Computed values

Task: estimate the r2SCAN+D3(BJ) result for AlGa2Se4Te2Tl3 in Cm.
Answer: volume 30 Å³/atom

Q: What does GGA-PBEsol give for Al7Ta in Fm-3m?
A: The density of states within about 0.4 eV of the Fermi level is 0.613 states/eV per atom.

Task: estimate the rev-vdW-DF2 result for Sb_W in MoNbS8W2 in Imm2 (site fraction 1/4).
Answer: density of states within about 0.4 eV of the Fermi level 0.384 states/eV per atom

Task: estimate the r²SCAN result for O5Ta2 in C2/m (remark: doubtful: it relaxed to a cell whose proportions differ from the given one's by over 8%).
Answer: bulk modulus 69 GPa

Q: What does SevenNet-l3i5 (machine-learned potential) give for TaWGe2Si2 in P4/mmm?
A: The elastic constant C44 is 91.23 GPa, the Poisson's ratio (Hill average) is 0.302, the longitudinal speed of sound in a polycrystal is 5.390 km/s, the transverse speed of sound in a polycrystal is 2.872 km/s and the elastic Debye temperature is 387.4 K.

Task: estimate the GGA-PBEsol result for a film, in (110) orientation, of BiGdPd (≈12-Å-thick layer).
Answer: work function 3.7 eV

Task: estimate the GGA-PBEsol result for a (010)-oriented surface of As5Ga6P in Cm (t_film = 17.9 Å).
Answer: surface energy 0.7 J/m2

Q: What does r2SCAN+SOC give for V_Zr^0 (site 2 of 3) in C3N2Zr5 in R-3m (supercell size: 40 atoms, reference: pure elements) (remark: doubtful: it includes the strain energy of another functional's geometry)?
A: The defect formation energy is 6.0 eV.